Computed values

- GaIn2P3 [Imm2, No. 44], +0.8% strain applied along the [010] axis: PBEsol average volume per atom 23.6 A^3/atom
- Sn2Cs2Cl3Br3 [P-4m2, No. 115], +3.6% strain applied along the [100] axis: PBE+D3 average volume per atom 38.5 A^3/atom